Computed values

PBEsol on HSE06 bands + spin-orbit coupling gives TiSiC2 (space group R3m) (+0.5% uniaxial strain along [0001]) a hole mobility at 300 K (mean over directions) of 45.37 cm²/(V s), a hole mobility at 300 K (along the stress) of 67.08 cm²/(V s) and a hole mobility at 300 K (across the stress, on average) of 34.51 cm²/(V s).